Calculated properties

We ran PBEsol+DMFT on 3R-NbSe₂ and found that its largest lasting magnetic moment of any d shell in the paramagnetic regime is 0.283 μB, its largest unscreened (instantaneous) d-shell local moment is 1.714 μB and its effective mass enhancement is 1.195. We ran HSE06 on I substituting for S (site 3 of 3) in La3AgSnS7 (space group P63) (1 in 28) and found that its calculated largest gap near EF is 1.952 eV, its calculated energy of the lowest unoccupied state relative to the highest occupied state is 0.643 eV, its total magnetic moment per cell is 1 μB and its maximum site-projected spin moment is 0.189 μB. When a Sb atom occupying a Se lattice site in GaPSe₄ (space group P-42c) (1 of 32 replaced) is calculated with LDA (remark: doubtful: it includes the strain energy of another functional's geometry), the substitutional energy is 1.32 eV. When the (11-20) surface of CsLiTeCl6 (space group P312) (6.6 Å film) is calculated with HSE03, the electron affinity is 4.70 eV. When Ti6NO (space group P-31c) is calculated with MVS, the density of electronic states g(E) within roughly 0.4 eV on either side of the Fermi level is 0.525 states/eV per atom. When a Ge atom occupying an As lattice site (5-fold site) in As₂S₃ (space group Pnma) (with 6.25% germanium) is calculated with HSE06+D3(BJ), the total magnetic moment per cell is 1 μB and the maximum site-projected spin moment is 0.200 μB. When a (1 0 0)-oriented NaAgN₂O₄ surface (space group Fdd2) (9.6-Å-thick slab) is calculated with r2SCAN, the calculated Eg is 2.36 eV. When a neutral Ba vacancy in BaInTaO5 (space group C2/c) (32-atom cell) is calculated with HSE06, the average nearest-neighbor outward relaxation at the defect site is 0.110 angstrom and the maximum atomic displacement in the host lattice is 0.403 angstrom. We ran N12 on the zinc mercury telluride ZnHg₃Te₄ (space group Pmn2₁) (remark: doubtful: it includes the strain energy of another functional's geometry) and found that its enthalpy of formation is -0.20 eV/atom. When the gallium aluminum antimonide Ga₃AlSb₄ (space group Amm2) is calculated with r2SCAN, the mean atomic volume is 29.0 Å³ per atom. When a (11-20)-oriented intermetallic FeCo₄Ni₃ surface (space group R3m) (4.9-Å-thick slab) is calculated with PBEsol, the E_vac − EF is 4.49 eV. We ran LAK on a (1 0 0)-oriented SnGe₄Si surface (space group I-4m2) (4.1 Å slab, dangling bonds saturated with H) and found that its IP is 4.84 eV. When the (10-10) surface of Cd6Se5Te (space group P31m) (6.5 Å film) is calculated with PBEsol, the surface energy σ is 0.32 J/m2. We ran HSE06 on a neutral Ca vacancy in BaCaMg (space group I4mm) (27-atom cell, from the pure elements) (remark: doubtful: it includes the strain energy of another functional's geometry) and found that its formation enthalpy is 1.08 eV. We ran MVS on a K atom occupying a Ba lattice site in cubic perovskite BaMoO₃ (with 25% potassium) and found that its density of electronic states g(E) within roughly 0.4 eV on either side of the Fermi level is 0.365 states/eV per atom. When Na₃Cu₃P₂S₈ (space group P1) is calculated with PET-OMat-S+D3(BJ) (machine-learned potential), the enthalpy of formation is -0.65 eV/atom. We ran LDA on a neutral Te vacancy (next to 6 Pb) in strontium lead telluride SrPb₂Te₃ (space group P-3m1) (24-atom supercell) and found that its calculated largest gap near EF is 0.741 eV and its calculated energy of the lowest unoccupied state relative to the highest occupied state is 0.741 eV. We ran r2SCAN on a neutral P vacancy in La₆SnP₂Se₃ (space group P-1) (36-atom simulation cell, with respect to the elemental phases) and found that its formation enthalpy is 4.45 eV. When intermetallic Ta₃Nb₈ (space group C2/m) is calculated with PBEsol, the Debye temperature from elastic constants is 252.5 K. We ran HSE06+D3(BJ) on a sheet of NbWSSe₃ (space group Pmn2₁) (1-layer-thick film) (remark: doubtful) and found that its E_vac − EF is 5.68 eV. We ran PET-OMat-S (machine-learned potential) on the strontium aluminum telluride SrAl₂Te₄ (space group P4/nbm) and found that its lowest q = 0 optical phonon frequency ν_opt (minus sign if imaginary) is 38.28 1/cm. When a neutral Cd vacancy in Cm₃CdO₄ (space group R-3m) (32-atom simulation cell, with respect to the elemental phases) is calculated with PBEsol, the formation enthalpy is -2.26 eV. We ran vdW-DF3-opt2 on Hf₂Zr₂SiC₂ (space group Cmcm) and found that its enthalpy of formation is -0.86 eV/atom. We ran LDA on TiNb2Mo5 (space group I4/mmm) and found that its density of electronic states g(E) within roughly 0.4 eV on either side of the Fermi level is 0.808 states/eV per atom.